Relaxed structures from a DFT study of interstitial H near the interface of SiO2 on Si(001)

They can include metastable forms and reference structures, such as a clean host or a free molecule. Learned potentials proposed many of the starting structures, and made any amorphous part.

A periodic cell (H7O86Si166, charge -1), relaxed in r2SCAN:
259
Lattice="12.1738 0 0 0 12.1738 0 -0.3008 0.1299 29.8115" pbc="T T T"
O 0.987 8.337 0.024
O 6.001 6.074 0.115
Si 9.375 11.259 0.099
O 3.826 1.41 0.208
Si 2.487 8.958 0.396
Si 2.28 0.932 0.538
O 10.426 10.087 0.46
Si 4.52 5.546 0.649
Si 11.749 7.681 0.642
Si 7.129 10.573 0.614
Si 5.312 1.942 0.675
Si 11.916 3.919 0.726
Si 7.486 6.62 0.685
Si 9.57 3.283 0.891
O 9.897 0.29 1.035
Si 2.341 10.992 1.676
Si 3.533 7.342 1.814
Si 6.127 0.093 1.904
Si 1.126 2.445 1.942
Si 7.213 8.601 1.926
Si 10.914 9.445 1.912
Si 8.426 4.964 2.042
Si 12.116 5.873 1.99
Si 4.845 3.736 2.08
Si 9.673 1.399 2.221
Si 4.186 11.578 3.137
Si 5.332 8.022 3.233
Si 0.52 10.434 3.151
Si 2.927 3.154 3.31
Si 1.778 6.653 3.256
Si 9.045 9.112 3.323
Si 7.806 0.704 3.427
Si 11.591 1.799 3.447
Si 6.656 4.293 3.421
Si 10.256 5.565 3.386
Si 1.123 8.565 4.531
Si 3.544 1.232 4.556
Si 5.992 6.194 4.638
Si 4.751 9.818 4.619
Si 10.875 3.691 4.693
Si 2.367 4.93 4.719
Si 8.437 10.976 4.663
Si 12.124 12.122 4.715
Si 7.202 2.489 4.792
Si 9.648 7.359 4.751
Si 1.774 0.625 6.011
Si 5.322 1.851 6.019
Si 0.517 4.323 6.041
Si 4.198 5.547 6.036
Si 11.516 7.99 6.008
Si 2.924 9.176 5.963
Si 6.586 10.387 6.006
Si 10.254 11.575 6.038
Si 9.059 3.088 6.076
Si 7.795 6.757 6.054
Si 5.968 0.037 7.375
Si 9.653 1.244 7.392
Si 1.128 2.47 7.36
Si 4.761 3.694 7.379
Si 8.413 4.921 7.405
Si 12.087 6.155 7.38
Si 3.553 7.372 7.371
Si 7.189 8.579 7.404
Si 10.863 9.772 7.408
Si 2.344 10.982 7.375
Si 7.801 0.66 8.728
Si 11.473 1.878 8.733
Si 2.934 3.1 8.734
Si 10.251 5.548 8.735
Si 1.734 6.746 8.739
Si 0.51 10.411 8.747
Si 4.151 11.594 8.746
Si 6.582 4.293 8.752
Si 5.369 7.961 8.763
Si 9.023 9.17 8.765
Si 12.066 0.07 10.101
Si 3.534 1.27 10.088
Si 7.207 2.48 10.11
Si 10.869 3.717 10.09
Si 2.339 4.918 10.106
Si 5.96 6.113 10.126
Si 9.608 7.327 10.124
Si 1.097 8.566 10.084
Si 4.756 9.786 10.114
Si 8.405 11.021 10.096
Si 5.362 1.874 11.444
Si 11.446 7.95 11.445
Si 2.916 9.157 11.439
Si 10.225 11.657 11.448
Si 1.704 0.684 11.464
Si 9.036 3.138 11.455
Si 0.525 4.302 11.466
Si 4.136 5.515 11.51
Si 7.785 6.704 11.501
Si 6.578 10.42 11.46
Si 2.283 10.988 12.75
Si 5.957 0.075 12.824
Si 9.655 1.339 12.81
Si 4.773 3.667 12.85
Si -0.089 6.125 12.805
Si 3.495 7.361 12.848
Si 7.144 8.569 12.785
Si 10.787 9.789 12.75
Si 1.136 2.5 12.878
Si 8.411 4.893 12.916
Si 7.799 0.8 14.135
Si 8.947 9.224 14.107
Si 0.446 10.357 14.071
Si 4.084 11.575 14.114
Si 11.455 1.943 14.228
Si 10.304 5.549 14.204
Si 1.686 6.712 14.232
Si 5.329 7.994 14.168
Si 2.998 3.02 14.26
Si 6.541 4.277 14.282
Si 8.329 11.11 15.389
Si -0.152 12.176 15.421
Si 5.934 6.2 15.526
Si 9.635 7.433 15.457
Si 0.975 8.563 15.52
Si 4.692 9.797 15.527
Si 3.54 1.122 15.614
Si 2.437 4.888 15.565
Si 7.11 2.437 15.73
Si 10.881 3.76 15.667
Si 7.878 6.659 16.745
Si 6.374 10.978 16.683
Si 10.221 11.452 16.72
Si 1.734 0.106 16.802
Si 2.742 9.338 16.798
Si 8.83 3.603 16.896
Si 11.192 8.473 16.879
Si 5.496 1.093 16.968
Si 0.663 4.342 16.962
Si 4.222 5.538 16.978
O 8.24 5.113 17.164
O 10.687 9.974 17.247
O 2.268 10.816 17.304
H 4.716 4.304 17.661
O 0.475 5.797 17.67
H 9.972 0.166 17.885
O 7.809 7.679 18.013
O 6.845 10.204 18.03
O 2.878 8.344 18.107
O 1.242 0.756 18.206
O 1.041 3.333 18.189
O 9.164 3.114 18.421
O 11.314 7.837 18.373
Si 4.025 7.274 18.576
O 5.378 8.13 18.625
Si 6.861 8.77 18.798
O 10.414 5.414 18.936
Si 11.712 6.361 18.868
Si 1.574 2.077 19.061
Si 4.615 1.355 19.202
O 3.187 2.174 19.249
Si 9.667 4.138 19.587
O 4.375 12.012 19.749
O 3.737 6.72 20.095
O 5.632 2.137 20.192
O 0.345 6.393 20.242
O 7.233 9.063 20.282
O 8.438 4.7 20.436
O 0.766 1.952 20.453
O 10.732 3.349 20.465
H 2.459 10.657 20.679
O 6.086 5.731 20.794
H 9.195 8.317 21.013
O 10.577 0.793 21.116
O 8.001 1.371 21.055
H 2.484 7.846 21.074
O 8.699 11.014 21.088
Si 3.71 11.3 21.074
Si 11.495 2.128 21.171
Si 4.71 6.358 21.374
Si 6.593 2.008 21.498
Si 7.295 4.946 21.529
Si 9.094 0.288 21.617
Si 8.38 9.43 21.576
Si 0.545 7.021 21.721
O 4.739 10.246 21.72
O 1.819 8.012 21.751
O 6.794 3.506 22.083
O 3.408 0.304 22.159
O 4.992 7.691 22.209
O 11.421 7.842 22.157
O 3.997 5.21 22.269
Si 5.516 9.173 22.646
O 5.875 1.112 22.654
O 11.738 2.617 22.694
O 0.74 5.738 22.695
O 7.098 9.335 22.655
O 7.785 5.849 22.78
O 9.501 9.543 22.92
O 9.027 0.478 23.235
Si 4.338 1.132 23.187
O 3.846 2.67 23.154
O 10.005 4.621 23.198
Si 10.517 8.421 23.365
Si 3.857 4.227 23.547
Si 10.98 3.495 23.825
Si 9.006 5.731 23.841
O 9.767 7.126 24.06
Si 1.046 5.304 24.209
O 5.077 9.396 24.219
O 2.458 4.543 24.279
O 11.281 0.197 24.513
O 11.551 9.053 24.464
Si 9.825 0.899 24.554
O 5.037 4.495 24.637
O 4.228 0.455 24.665
O 10.057 2.498 24.695
O -0.083 4.255 24.727
O 1.678 11.983 24.991
O 1.064 6.609 25.149
O 4.845 7.032 25.16
O 8.458 5.176 25.262
Si 5.499 8.479 25.478
O 7.121 8.422 25.684
Si 0.21 12.16 25.656
Si 4.966 5.581 25.838
Si 3.087 12.261 25.751
O 9.03 0.462 25.876
Si 11.274 9.375 26.015
O 9.665 9.4 26.193
O 2.319 8.477 26.499
O -0.217 10.796 26.456
O 0.316 1.351 26.572
Si 1.147 7.358 26.57
O 2.921 1.369 26.744
Si 7.795 5.069 26.718
O 6.297 5.667 26.74
Si 8.128 9.245 26.65
O 3.341 10.982 26.705
O 3.702 5.21 26.762
O 7.489 10.727 26.823
O -0.231 8.161 26.883
O 4.865 8.957 26.904
O 7.549 3.531 27.157
Si 3.364 9.46 27.241
Si 8.278 12.094 27.167
Si 1.571 1.923 27.458
O 1.775 3.538 27.635
O 1.455 6.204 27.687
O 7.257 1.021 27.761
Si 2.526 4.98 27.829
O 8.737 5.878 27.772
O 8.198 8.491 28.086
Si 7.304 2.513 28.378
O 9.334 11.765 28.356
Si 8.756 7.148 28.807
O 3.034 9.389 28.835
O 1.278 1.203 28.887
H -0.156 4.295 29.131
O 5.904 2.639 29.216
H 6.035 10.487 29.187
O 3.229 5.095 29.289
O 10.287 7.398 29.345
O 8.562 2.775 29.357

A periodic cell (H7O86Si166, charge -1), relaxed in r2SCAN:
259
Lattice="12.1738 0 0 0 12.1738 0 -0.3008 0.1299 29.8115" pbc="T T T"
O 5.997 6.064 0.099
Si 9.387 11.249 0.102
O 3.84 1.386 0.204
Si 2.483 8.945 0.403
Si 2.29 0.92 0.539
O 10.452 10.096 0.474
Si 4.508 5.547 0.639
Si 11.747 7.674 0.629
Si 7.144 10.564 0.626
Si 5.317 1.919 0.699
Si 11.939 3.908 0.731
Si 7.485 6.612 0.669
Si 9.59 3.285 0.891
O 9.9 0.314 0.992
Si 2.353 10.979 1.681
Si 3.546 7.338 1.823
Si 6.144 0.078 1.924
Si 1.148 2.432 1.947
Si 7.234 8.586 1.928
Si 10.936 9.433 1.92
Si 8.444 4.965 2.034
Si 12.13 5.868 1.98
Si 4.851 3.733 2.071
Si 9.692 1.393 2.212
Si 4.205 11.56 3.149
Si 5.356 8.011 3.24
Si 0.545 10.414 3.165
Si 2.949 3.139 3.319
Si 1.793 6.64 3.26
Si 9.07 9.094 3.328
Si 7.837 0.689 3.432
Si 11.613 1.777 3.444
Si 6.674 4.284 3.41
Si 10.279 5.553 3.387
Si 1.157 8.548 4.546
Si 3.577 1.22 4.568
Si 6.025 6.182 4.642
Si 4.786 9.807 4.632
Si 10.911 3.675 4.691
Si 2.396 4.918 4.725
Si 8.475 10.963 4.67
Si -0.017 12.109 4.725
Si 7.238 2.483 4.789
Si 9.685 7.345 4.759
Si 1.811 0.609 6.024
Si 5.365 1.84 6.026
Si 4.235 5.534 6.041
Si 11.553 7.972 6.023
Si 2.964 9.159 5.976
Si 6.63 10.374 6.016
Si 9.1 3.072 6.079
Si 0.552 4.305 6.051
Si 7.835 6.738 6.06
Si 10.292 11.558 6.052
Si 9.701 1.232 7.406
Si 1.175 2.455 7.376
Si 4.811 3.685 7.387
Si 8.468 4.903 7.412
Si -0.042 6.136 7.396
Si 3.603 7.359 7.383
Si 7.242 8.563 7.412
Si 10.912 9.758 7.423
Si 2.392 10.966 7.388
Si 6.024 12.203 7.386
Si 2.99 3.085 8.745
Si 1.785 6.735 8.748
Si 7.858 0.649 8.752
Si 11.524 1.86 8.755
Si 6.643 4.274 8.759
Si 10.301 5.526 8.757
Si 5.429 7.94 8.772
Si 9.076 9.147 8.78
Si 0.562 10.397 8.765
Si 4.213 11.573 8.751
Si -0.041 0.057 10.129
Si 3.602 1.248 10.091
Si 7.268 2.474 10.138
Si 10.929 3.699 10.12
Si 2.402 4.911 10.113
Si 6.039 6.093 10.134
Si 9.672 7.31 10.148
Si 1.152 8.552 10.101
Si 4.828 9.767 10.122
Si 8.472 11.002 10.112
Si 2.987 9.143 11.437
Si 1.789 0.67 11.481
Si 5.426 1.832 11.464
Si 9.097 3.13 11.499
Si 0.592 4.31 11.482
Si 4.218 5.492 11.5
Si 7.855 6.691 11.533
Si 11.507 7.933 11.476
Si 6.655 10.387 11.479
Si 10.292 11.626 11.473
Si 9.711 1.306 12.831
Si 4.827 3.632 12.845
Si 3.583 7.338 12.82
Si 7.244 8.558 12.832
Si 10.879 9.775 12.795
Si 2.357 10.965 12.763
Si 1.234 2.511 12.874
Si 0.013 6.129 12.85
Si 6.039 12.205 12.852
Si 8.499 4.903 12.972
Si 0.569 10.264 14.103
Si 4.166 11.534 14.133
Si 7.883 0.713 14.194
Si 11.545 1.938 14.18
Si 1.805 6.776 14.241
Si 5.391 7.988 14.158
Si 9.051 9.204 14.181
Si 3.071 3.035 14.309
Si 6.596 4.207 14.27
Si 10.407 5.583 14.281
Si -0.035 12.174 15.322
Si 5.942 6.134 15.449
Si 8.451 11.059 15.524
Si 3.614 1.095 15.618
Si 10.955 3.713 15.646
Si 2.5 4.941 15.599
Si 9.752 7.471 15.596
Si 0.893 8.46 15.591
Si 4.735 9.754 15.574
Si 7.165 2.368 15.742
Si 7.876 6.55 16.632
Si 10.424 11.552 16.736
Si 1.785 0.097 16.77
Si 2.706 9.299 16.773
Si 6.446 10.881 16.772
Si 8.905 3.526 16.864
Si 0.68 4.386 16.944
Si 5.556 1.021 16.994
Si 4.299 5.594 17.025
O 8.296 5.029 17.081
O 2.303 10.811 17.288
O 11.149 10.198 17.352
Si 10.489 8.71 17.471
O 0.334 5.836 17.612
H 4.792 4.373 17.735
H 10.139 0.358 17.823
O 7.561 7.409 17.986
H 9.177 9.111 18.019
O 1.259 0.801 18.148
O 1.069 3.412 18.208
O 2.977 8.402 18.154
O 6.846 10.088 18.17
O 9.226 3.095 18.418
O 11.276 7.906 18.647
Si 4.071 7.319 18.672
Si 6.929 8.616 18.843
Si 11.674 6.369 18.881
Si 1.581 2.112 19.016
O 10.335 5.479 19.007
O 5.399 8.158 19.102
Si 4.607 1.34 19.184
O 3.192 2.179 19.239
Si 9.641 4.145 19.586
O 4.336 12.018 19.804
O 3.643 6.674 20.139
O 5.615 2.133 20.187
O 0.416 6.258 20.196
O 7.789 8.76 20.211
O 0.764 1.974 20.416
O 8.358 4.615 20.425
O 10.725 3.409 20.5
H 2.13 11.001 20.563
O 6.025 5.707 20.799
Si 3.457 11.388 21.034
O 10.576 0.853 21.12
O 7.994 1.464 21.08
H 2.377 7.946 21.094
O 8.683 11.124 21.088
Si 11.518 2.186 21.157
Si 4.654 6.342 21.382
Si 6.54 2.021 21.504
Si 7.233 4.914 21.517
Si 8.102 9.67 21.509
Si 9.095 0.412 21.624
Si 0.533 6.892 21.669
O 4.197 10.103 21.685
O 1.701 8.001 21.778
O 6.705 3.506 22.129
O 11.31 7.593 22.066
O 3.329 0.347 22.193
O 5.016 7.686 22.197
O 3.972 5.23 22.34
O 6.715 9.79 22.324
O 9.206 9.031 22.485
O 5.853 1.056 22.624
Si 5.218 9.243 22.578
O 11.763 2.634 22.697
O 0.784 5.632 22.656
O 7.756 5.829 22.753
O 9.023 0.471 23.246
Si 4.328 1.118 23.194
O 3.893 2.668 23.176
O 9.968 4.58 23.186
Si 10.38 8.219 23.21
Si 3.865 4.213 23.591
Si 10.982 3.494 23.824
Si 8.937 5.644 23.843
O 9.702 7.041 24.102
Si 1.066 5.265 24.191
O 11.281 9.13 24.213
O 4.972 9.416 24.183
O 2.449 4.464 24.321
O 11.297 0.236 24.453
Si 9.834 0.91 24.562
O 4.246 0.428 24.667
O 10.056 2.503 24.702
O -0.109 4.281 24.736
O 5.038 4.492 24.683
O 1.125 6.629 25.043
O 1.693 11.987 24.95
O 4.812 7.037 25.122
O 8.379 5.095 25.25
Si 5.433 8.495 25.436
O 7.06 8.486 25.594
Si 0.219 12.152 25.598
Si 3.086 12.261 25.744
Si 11.178 9.365 25.821
O 9.06 0.427 25.875
Si 4.947 5.607 25.854
O 9.586 9.421 26.087
O -0.245 10.74 26.285
Si 1.114 7.357 26.481
O 2.26 8.501 26.495
O 0.319 1.306 26.565
O 11.862 8.126 26.631
Si 8.071 9.255 26.61
O 2.916 1.381 26.715
Si 7.754 5.066 26.732
O 6.282 5.73 26.747
O 3.303 10.989 26.713
O 3.676 5.256 26.769
O 7.455 10.742 26.813
O 4.818 8.961 26.866
O 7.473 3.543 27.178
Si 3.323 9.463 27.243
Si 8.287 12.083 27.173
Si 1.568 1.916 27.45
O 1.763 3.538 27.611
O 1.383 6.197 27.603
O 8.742 5.872 27.739
O 7.289 1.028 27.757
Si 2.482 4.999 27.816
O 8.175 8.461 28.013
O 9.341 11.715 28.343
Si 7.306 2.51 28.401
Si 8.752 7.143 28.781
O 3.029 9.374 28.834
O 1.294 1.199 28.879
H -0.138 4.276 29.132
O 5.915 2.608 29.239
H 6.054 10.48 29.195
O 8.585 2.797 29.341
O 3.173 5.146 29.277
O 10.282 7.419 29.313
O 0.686 8.454 29.808

A periodic cell (H7O86Si166, net moment 1 μB), relaxed in r2SCAN:
259
Lattice="12.1738 0 0 0 12.1738 0 -0.3008 0.1299 29.8115" pbc="T T T"
O 0.975 8.326 0.007
O 5.984 6.067 0.11
Si 9.371 11.244 0.122
O 3.824 1.386 0.218
Si 2.471 8.946 0.411
Si 2.274 0.921 0.547
O 10.434 10.088 0.489
Si 4.496 5.549 0.647
Si 11.736 7.674 0.637
Si 7.127 10.562 0.64
Si 5.301 1.92 0.709
Si 11.922 3.907 0.738
Si 7.471 6.615 0.681
Si 9.574 3.283 0.899
O 9.889 0.305 1.015
Si 2.337 10.979 1.689
Si 3.531 7.339 1.831
Si 6.127 0.077 1.933
Si 7.217 8.586 1.942
Si 10.921 9.428 1.933
Si 1.132 2.433 1.954
Si 8.428 4.965 2.042
Si 12.116 5.867 1.988
Si 4.835 3.735 2.08
Si 9.676 1.393 2.224
Si 0.53 10.414 3.173
Si 4.187 11.558 3.156
Si 2.933 3.14 3.324
Si 1.779 6.64 3.267
Si 5.338 8.01 3.251
Si 9.053 9.092 3.34
Si 7.819 0.689 3.44
Si 6.658 4.285 3.418
Si 10.262 5.555 3.392
Si 11.599 1.779 3.451
Si 3.56 1.219 4.571
Si 1.141 8.548 4.553
Si 4.766 9.804 4.643
Si 10.895 3.677 4.693
Si 2.381 4.918 4.731
Si 6.009 6.181 4.65
Si 8.456 10.962 4.677
Si -0.034 12.108 4.73
Si 7.22 2.482 4.795
Si 9.669 7.344 4.768
Si 1.794 0.607 6.026
Si 5.346 1.837 6.028
Si 4.219 5.531 6.048
Si 11.538 7.972 6.029
Si 2.945 9.154 5.988
Si 6.611 10.374 6.024
Si 9.086 3.07 6.076
Si 0.535 4.307 6.051
Si 7.818 6.738 6.067
Si 10.274 11.557 6.054
Si 9.682 1.23 7.404
Si 1.155 2.455 7.371
Si 4.796 3.68 7.39
Si 8.457 4.9 7.408
Si -0.057 6.135 7.399
Si 3.583 7.35 7.395
Si 7.221 8.564 7.419
Si 10.894 9.758 7.427
Si 2.373 10.967 7.393
Si 6.002 12.204 7.392
Si 11.507 1.857 8.747
Si 2.967 3.084 8.739
Si 7.837 0.652 8.751
Si 6.637 4.267 8.751
Si 10.288 5.523 8.756
Si 1.765 6.719 8.763
Si 5.407 7.94 8.779
Si 9.058 9.15 8.783
Si 0.543 10.397 8.769
Si 4.189 11.578 8.759
Si -0.063 0.059 10.127
Si 3.571 1.259 10.092
Si 7.255 2.475 10.143
Si 10.911 3.69 10.111
Si 2.38 4.888 10.13
Si 6.035 6.085 10.118
Si 9.655 7.308 10.142
Si 1.137 8.549 10.1
Si 4.803 9.771 10.13
Si 8.448 11.007 10.109
Si 2.96 9.143 11.449
Si 1.76 0.674 11.487
Si 5.393 1.86 11.453
Si 9.092 3.128 11.5
Si 0.567 4.254 11.497
Si 4.223 5.474 11.482
Si 7.84 6.688 11.524
Si 11.495 7.926 11.466
Si 6.63 10.402 11.478
Si 10.267 11.642 11.467
Si 5.989 0.061 12.824
Si -0.017 6.095 12.815
Si 3.613 7.327 12.791
Si 7.221 8.559 12.813
Si 10.832 9.772 12.764
Si 2.334 10.975 12.771
Si 9.691 1.31 12.85
Si 1.175 2.458 12.94
Si 4.807 3.644 12.87
Si 8.489 4.902 12.962
Si 1.847 6.625 14.146
Si 0.494 10.329 14.077
Si 4.141 11.557 14.134
Si 7.807 0.788 14.152
Si 5.393 7.992 14.167
Si 9.017 9.223 14.156
Si 11.491 1.855 14.296
Si 3.041 3.016 14.323
Si 6.593 4.244 14.281
Si 10.404 5.566 14.266
Si 1.274 8.512 15.318
Si 8.33 11.11 15.419
Si 6.012 6.183 15.486
Si 9.819 7.504 15.542
Si 12.008 12.054 15.528
Si 3.575 1.09 15.636
Si 2.512 4.907 15.641
Si 4.785 9.796 15.557
Si 10.942 3.724 15.685
Si 7.143 2.419 15.76
Si 7.979 6.629 16.654
Si 1.758 0.086 16.826
Si 2.847 9.344 16.807
Si 6.429 10.95 16.788
Si 10.103 11.527 16.845
Si 8.889 3.575 16.907
H 0.117 9.133 16.928
Si 5.523 1.067 17.01
Si 0.662 4.425 16.993
Si 4.344 5.587 17.015
O 8.328 5.102 17.142
Si 10.912 8.704 17.32
O 2.287 10.791 17.337
O 0.309 5.893 17.64
H 4.832 4.36 17.716
O 10.169 10.103 17.698
H 9.878 0.454 17.818
O 7.821 7.646 17.922
O 3.039 8.401 18.148
O 1.277 0.822 18.2
O 6.867 10.184 18.188
O 1.046 3.442 18.254
O 9.182 3.096 18.448
Si 4.13 7.295 18.658
O 11.083 7.861 18.692
Si 7 8.697 18.826
Si 11.643 6.368 18.943
O 5.505 8.105 18.978
Si 1.581 2.146 19.064
O 10.372 5.405 19.08
Si 4.599 1.371 19.215
O 3.194 2.227 19.27
Si 9.622 4.102 19.648
O 4.306 12.04 19.806
O 3.702 6.665 20.103
O 5.632 2.134 20.207
O 0.449 6.364 20.212
O 7.807 8.812 20.217
O 0.77 1.987 20.461
O 8.347 4.613 20.465
O 10.688 3.344 20.553
H 2.125 11.008 20.591
O 6.026 5.705 20.838
O 8.012 1.481 21.108
O 8.684 11.14 21.129
Si 3.458 11.404 21.055
O 10.602 0.817 21.184
Si 11.526 2.16 21.221
H 2.073 8.519 21.314
Si 4.644 6.349 21.394
Si 6.551 2.023 21.534
Si 8.101 9.69 21.542
Si 7.227 4.916 21.564
Si 9.1 0.421 21.671
Si 0.552 6.908 21.727
O 4.179 10.099 21.683
O 1.822 7.874 21.979
O 11.33 7.653 22.058
O 3.328 0.355 22.211
O 6.701 3.504 22.169
O 5.025 7.697 22.192
O 3.945 5.242 22.343
O 6.7 9.81 22.329
O 9.189 9.027 22.517
O 5.852 1.05 22.637
Si 5.21 9.248 22.59
O 0.732 5.623 22.683
O 11.776 2.628 22.751
O 7.762 5.833 22.789
Si 4.329 1.129 23.215
O 3.896 2.677 23.174
O 9.966 4.564 23.208
Si 10.388 8.233 23.224
O 9.002 0.491 23.287
Si 3.852 4.223 23.595
Si 10.98 3.491 23.87
Si 8.952 5.642 23.869
O 9.741 7.03 24.104
Si 1.052 5.264 24.219
O 11.28 9.147 24.229
O 4.957 9.422 24.191
O 2.432 4.457 24.322
O 11.283 0.232 24.474
Si 9.825 0.913 24.603
O 4.237 0.439 24.684
O 10.054 2.505 24.748
O 5.026 4.505 24.683
O -0.119 4.287 24.781
O 1.685 11.992 24.964
O 1.125 6.635 25.054
O 4.801 7.044 25.13
O 8.395 5.104 25.278
Si 5.423 8.501 25.447
O 7.051 8.493 25.596
Si 0.21 12.155 25.616
Si 11.171 9.373 25.84
Si 3.076 12.269 25.762
O 9.049 0.428 25.909
Si 4.939 5.613 25.861
O 9.576 9.424 26.096
O -0.251 10.745 26.308
Si 1.108 7.365 26.494
O 2.251 8.511 26.505
O 0.308 1.314 26.575
O 11.853 8.128 26.642
Si 8.061 9.255 26.619
O 2.905 1.39 26.73
Si 7.747 5.062 26.749
O 6.277 5.732 26.749
O 3.296 10.997 26.728
O 3.668 5.258 26.774
O 7.44 10.739 26.831
O 4.81 8.968 26.876
O 7.457 3.539 27.187
Si 8.267 12.079 27.199
Si 3.315 9.47 27.255
Si 1.556 1.924 27.462
O 1.751 3.545 27.621
O 1.377 6.205 27.614
O 7.265 1.023 27.778
Si 2.474 5.004 27.824
O 8.728 5.859 27.77
O 8.164 8.454 28.017
Si 7.288 2.509 28.412
O 9.323 11.713 28.366
Si 8.74 7.143 28.795
O 3.02 9.377 28.846
O 1.278 1.205 28.89
H -0.153 4.276 29.14
H 6.039 10.475 29.208
O 5.898 2.614 29.253
O 3.165 5.148 29.285
O 10.271 7.419 29.325
O 8.568 2.793 29.352
